First-principles data

compound & space group & system & functional & remark & result \\
\hline
ScIn3Cr2O12 & Amm2 & - & PET-MAD-S 1.6 (machine-learned potential) & - & average volume per atom 12.1 Å3/atom \\
Sc6Sn2O & P-3m1 & neutral Sn-on-Sc antisite defect (SnSc), 27-site supercell & AM05 & - & electronic density of states near the Fermi level (within about 0.4 eV) 1.021 states/eV per atom \\
(10-10)-oriented Mg6Rh2Pd surface & P-3m1 & 7.8 Å thick film & GGA-PBEsol & - & WF 3.84 eV \\
Hg2NbF6 & P-31m & - & OFR2 & - & electronic density of states near the Fermi level (within about 0.4 eV) 0.093 states/eV per atom \\
ordered W0.5Mo0.5Pd2 & P4/mmm & substitutional Ta impurity at the W site (TaW), substitution level 1/9 & r²SCAN & doubtful & ΔE_sub -1.09 eV \\
PdAl4Si & R-3m & substitutional Zn impurity at the Al site (ZnAl) (4-fold site), substitution level 1/16 & r²SCAN & doubtful & electronic density of states near the Fermi level (within about 0.4 eV) 0.315 states/eV per atom \\
(010)-oriented NaSnF2Br surface & P21/m & 8.1 Å thick film & GGA-PBEsol & - & surface energy γ 0.20 J m-2 \\
Ti3AuC & Pm-3m & Hf substituting for Ti, 1 in 21 & r²SCAN & - & cell parameter a 4.178 Å; ⟨d⟩ from the doped site to its 2 NNs 2.179 Å; per-atom volume change ΔV/V0 1.078 % \\
(10-11)-oriented Ag5Al2 surface & R-3m & 10.0 Å thick film & r²SCAN & doubtful: the cells may differ in a second way, such as a distortion that only some of them made, so their differences needn't come from the stated change & WF 4.25 eV \\
Ta6WCo5 & Immm & - & EAM (force field) & not the ground state & average volume per atom 14.8 Å3/atom \\
In6NPAs4 & Pm & neutral In vacancy defect (VIn) (site 5 of 6), 24-site supercell & HSE & - & theoretical largest energy gap near the Fermi level 0.322 eV; theoretical energy gap between occupied and unoccupied states 0.000 eV \\
CdHg2S3 & I-4m2 & neutral Cd vacancy, 30-atom cell & GGA-PBEsol & doubtful & net spin magnetization integrated over the cell 0.442 μ_B; maximum local spin moment 0.031 μ_B \\